Calculated properties

gaseous AlMe2(hfac), name: (hexafluoroacetylacetonato)dimethylaluminium; ωB97M-V//ωB97X-D3(BJ) (remark: not checked against measurements); vertical IP: 9.57 eV; adiabatic ionization potential: 8.82 eV; electron affinity at the fixed neutral geometry: 1.71 eV; adiabatic electron affinity (AEA): 2.30 eV; first VDE of the corresponding monoanion: 2.78 eV
gaseous MoH2F2, name: difluorodihydridomolybdenum; B2GP-PLYP-D3(BJ)//ωB97X-D3(BJ) (remark: not checked against measurements; a ground state's spin is unsure); vertical IP: 9.44 eV; IE_ad (rearranged cation structure): 8.92 eV; electron affinity at the fixed neutral geometry: 0.98 eV; adiabatic electron affinity (AEA): 1.36 eV; first VDE of the corresponding monoanion: 2.16 eV
gaseous Al(SiH3)Cl2, name: dichloro(silyl)aluminium; r²SCAN-D4//ωB97X-D3(BJ) (remark: not checked against measurements); vertical IP: 10.09 eV; adiabatic ionization potential: 9.27 eV; electron affinity at the fixed neutral geometry: 0.48 eV; adiabatic electron affinity (AEA): 1.35 eV; first VDE of the corresponding monoanion: 2.27 eV
gaseous TaMe, name: methyltantalum; ωB97M-V//ωB97X-D3(BJ) (remark: not checked against measurements); vertical IP: 7.02 eV; adiabatic ionization potential: 7.00 eV; electron affinity at the fixed neutral geometry: 0.40 eV; adiabatic electron affinity (AEA): 0.49 eV; first VDE of the corresponding monoanion: 0.55 eV
gaseous Fe(PF3)2, name: bis(trifluorophosphine)iron; r²SCAN-D4//ωB97X-D3(BJ) (remark: not checked against measurements); vertical IP: 7.77 eV; adiabatic ionization potential: 6.71 eV; electron affinity at the fixed neutral geometry: 1.47 eV; adiabatic electron affinity (AEA): 1.76 eV; first VDE of the corresponding monoanion: 1.97 eV
gaseous SnH(NH2)2, name: diamidohydridotin; B2GP-PLYP-D3(BJ)//ωB97X-D3(BJ) (remark: not checked against measurements); vertical IP: 7.43 eV; adiabatic ionization potential: 6.60 eV; electron affinity at the fixed neutral geometry: 1.11 eV; adiabatic electron affinity (AEA): 1.85 eV; first VDE of the corresponding monoanion: 2.61 eV
gaseous HfOI, name: iodooxohafnium; r²SCAN-D4//ωB97X-D3(BJ) (remark: not checked against measurements); vertical IP: 7.56 eV; adiabatic ionization potential: 7.49 eV; adiabatic electron affinity (AEA): 1.70 eV
gaseous InCl2(OH), name: dichloro(hydroxo)indium; CCSD(T)//ωB97X-D3(BJ) (remark: not checked against measurements); vertical IP: 11.77 eV; adiabatic ionization potential: 10.74 eV; electron affinity at the fixed neutral geometry: 0.89 eV; adiabatic electron affinity (AEA): 2.07 eV; first VDE of the corresponding monoanion: 3.20 eV
gaseous CoCl2(OH), name: dichloro(hydroxo)cobalt; PBE0-D3(BJ)//ωB97X-D3(BJ) (remark: not checked against measurements); vertical IP: 10.80 eV; IE_ad (rearranged cation structure): 10.60 eV; electron affinity at the fixed neutral geometry: 3.35 eV; adiabatic electron affinity (AEA): 3.67 eV
gaseous CoHF, name: fluorohydridocobalt; r²SCAN-D4//ωB97X-D3(BJ) (remark: not checked against measurements); vertical IP: 10.67 eV; adiabatic ionization potential: 10.15 eV; electron affinity at the fixed neutral geometry: 1.82 eV; adiabatic electron affinity (AEA): 1.84 eV; first VDE of the corresponding monoanion: 1.92 eV
gaseous Ga(OEt)3, name: triethoxogallium; PBE0-D3(BJ)//ωB97X-D3(BJ) (remark: not checked against measurements); vertical IP: 9.43 eV; adiabatic ionization potential: 8.93 eV; adiabatic electron affinity (AEA): 0.79 eV; first VDE of the corresponding monoanion: 2.03 eV
gaseous LaI2, name: lanthanum diiodide; ωB97M-V//ωB97X-D3(BJ); vertical IP: 5.86 eV
gaseous Sc(OMe), name: methoxoscandium; CCSD(T)//ωB97X-D3(BJ) (remark: not checked against measurements; spin-contaminated; not a one-electron transition, so may not be a spectrum's first strong band); vertical IP: 6.54 eV
gaseous ZnCl(NEt2), name: chloro(diethylamido)zinc; ωB97M-V//ωB97X-D3(BJ) (remark: not checked against measurements); vertical IP: 7.89 eV; adiabatic ionization potential: 7.68 eV; adiabatic electron affinity (AEA): 0.41 eV; first VDE of the corresponding monoanion: 1.74 eV
gaseous AsFBr2, name: dibromofluoroarsine; ωB97M-V//ωB97X-D3(BJ); vertical IP: 10.51 eV
gaseous AlH3(SMe2), name: (dimethyl sulfide)trihydridoaluminium; CCSD(T)//ωB97X-D3(BJ) (remark: not checked against measurements); vertical IP: 10.09 eV; adiabatic ionization potential: 8.89 eV; EA (adiabatic, anion made up of loosely associated fragments): 0.48 eV; anion VDE (anion is a weakly bound complex of fragments): 3.96 eV
gaseous WO2(NMe2), name: (dimethylamido)dioxotungsten; r²SCAN-D4//ωB97X-D3(BJ) (remark: not checked against measurements); vertical IP: 8.67 eV; adiabatic ionization potential: 8.02 eV; electron affinity at the fixed neutral geometry: 1.39 eV; adiabatic electron affinity (AEA): 1.55 eV; first VDE of the corresponding monoanion: 1.62 eV
gaseous RuH(CO)4, name: tetracarbonylhydridoruthenium; r²SCAN-D4//ωB97X-D3(BJ) (remark: not checked against measurements); vertical IP: 7.97 eV; adiabatic ionization potential: 7.20 eV; electron affinity at the fixed neutral geometry: 2.04 eV; adiabatic electron affinity (AEA): 2.71 eV; first VDE of the corresponding monoanion: 3.52 eV
gaseous SnHMe, name: hydrido(methyl)tin; PBE0-D3(BJ)//ωB97X-D3(BJ) (remark: not checked against measurements); vertical IP: 8.32 eV; IE_ad (rearranged cation structure): 7.15 eV; electron affinity at the fixed neutral geometry: 0.91 eV; adiabatic electron affinity (AEA): 0.99 eV; first VDE of the corresponding monoanion: 0.98 eV
gaseous CuI, name: copper monoiodide; PBE0-D3(BJ)//ωB97X-D3(BJ) (remark: includes a large, rough spin-orbit shift); vertical IP: 8.80 eV
gaseous GeH2(OH), name: dihydrido(hydroxo)germanium; ωB97M-V//ωB97X-D3(BJ) (remark: not checked against measurements); vertical IP: 8.49 eV; adiabatic ionization potential: 7.48 eV; electron affinity at the fixed neutral geometry: 0.94 eV; adiabatic electron affinity (AEA): 1.72 eV; first VDE of the corresponding monoanion: 2.44 eV
gaseous SiH3Cl, name: chlorosilane; B2GP-PLYP-D3(BJ)//ωB97X-D3(BJ); vertical IP: 11.67 eV; adiabatic ionization potential: 11.20 eV
gaseous Nb(NtBu)Cl3, name: (tert-butylimido)trichloroniobium; ωB97M-V//ωB97X-D3(BJ) (remark: not checked against measurements); vertical IP: 9.92 eV; adiabatic ionization potential: 9.38 eV; electron affinity at the fixed neutral geometry: 1.17 eV; adiabatic electron affinity (AEA): 1.78 eV; first VDE of the corresponding monoanion: 2.25 eV
gaseous BH2(NH2), name: aminoborane; r²SCAN-D4//ωB97X-D3(BJ) (remark: this method's mean absolute error is over its lab check's limit); vertical IP: 11.26 eV
gaseous LaFCl2, name: dichlorofluorolanthanum; PBE0-D3(BJ)//ωB97X-D3(BJ); vertical IP: 10.76 eV
gaseous NiCp, name: (cyclopentadienyl)nickel; B2GP-PLYP-D3(BJ)//ωB97X-D3(BJ); vertical IP: 7.35 eV
gaseous Ti(vinyl)(OMe)3, name: trimethoxo(vinyl)titanium; ωB97M-V//ωB97X-D3(BJ) (remark: not checked against measurements); vertical IP: 9.25 eV; adiabatic ionization potential: 8.10 eV; adiabatic electron affinity (AEA): 0.66 eV; first VDE of the corresponding monoanion: 1.42 eV
gaseous CdS, name: cadmium monosulfide; B2GP-PLYP-D3(BJ)//ωB97X-D3(BJ) (remark: not checked against measurements); vertical IP: 8.29 eV; adiabatic ionization potential: 8.22 eV; electron affinity at the fixed neutral geometry: 2.23 eV; adiabatic electron affinity (AEA): 2.30 eV; first VDE of the corresponding monoanion: 2.32 eV
gaseous SiF3(OPh), name: trifluoro(phenoxy)silane; PBE0-D3(BJ)//ωB97X-D3(BJ) (remark: not checked against measurements); vertical IP: 9.06 eV; adiabatic ionization potential: 8.67 eV
gaseous C2F3, name: trifluorovinyl radical; r²SCAN-D4//ωB97X-D3(BJ) (remark: not checked against measurements); vertical IP: 10.20 eV; electron affinity at the fixed neutral geometry: 1.29 eV; first VDE of the corresponding monoanion: 2.74 eV
gaseous GaEt3, name: triethylgallium (TEGa); r²SCAN-D4//ωB97X-D3(BJ) (remark: this method's mean absolute error is over its lab check's limit); vertical IP: 8.36 eV
gaseous Al(OH2), name: aquaaluminium; r²SCAN-D4//ωB97X-D3(BJ) (remark: not checked against measurements; a structure keeps a stray imaginary mode; the neutral has a lower form); vertical IP: 5.28 eV; adiabatic ionization potential: 5.25 eV; adiabatic electron affinity (AEA) for forming the rearranged anion: 2.84 eV